{"compound": "A15 IrMo3", "system": "Pb substituting for Ir, dopant: Pb, 25%", "method": "OFR2", "density of states within about 0.4 eV of the Fermi level [states/eV per atom]": 0.911}
{"compound": "CaZnSbH", "space_group": "R3m", "system": "Sn substituting for Sb, 12.5% Sn", "method": "GGA-PBEsol", "calculated gap between filled and empty levels [eV]": 0.000}
{"compound": "Ga4Y3La", "space_group": "P4/mmm", "system": "Al substituting for Ga, 1 of 16 replaced", "method": "MS-PBEl", "density of states within about 0.4 eV of the Fermi level [states/eV per atom]": 0.506}
{"compound": "Ca4SO3Cl4", "space_group": "C2", "method": "rev-vdW-DF2", "mean electron effective mass [electron masses]": 1.10}